Computed values

orthorhombic Cr2Mo3O12 (space group Pbcn)
functional: r²SCANh
Eg (r2SCANh): 3.73 eV
difference between the direct and fundamental band gaps (r2SCANh): 0.03 eV

Fe2O(PO4) (space group C2/c, #15)
functional: r²SCANh
Eg (r2SCANh): 0.35 eV
difference between the direct and fundamental band gaps (r2SCANh): 0.18 eV